DFT results

* rutile SnO2 (P42/mnm), Nb on Sn's site next to Zn on Sn's site, charge +1, spin 1, about C1 symmetry, nucleus: Sn with 6 O at 2.03 to 2.08 Å, 4.7 Å from the atom with the most spin: PBEsol on HSE06 geometries (remark: not a gapped ground state in this method; the isotropic part lacks core polarization) isotropic ¹¹⁹Sn hyperfine coupling constant A_iso 27.8 MHz, anisotropic ¹¹⁹Sn hyperfine coupling constant b (A∥ = a + 2b) -0.13 MHz
* diamond cubic Si, tin–cobalt defect pair (Sn_Si–Co_i), charge +1, spin 1, about C2v symmetry, nucleus: Sn with 4 Si at 2.52 to 2.57 Å and 1 Co at 2.85 Å, part of the defect, 2.85 Å from the atom with the most spin: DD-PBE0 on HSE06 geometries (remark: rough, as it's sensitive to the k-mesh; the isotropic part lacks core polarization) isotropic ¹¹⁹Sn hyperfine coupling constant A_iso -37.0 MHz, anisotropic ¹¹⁹Sn hyperfine coupling constant b (A∥ = a + 2b) -0.45 MHz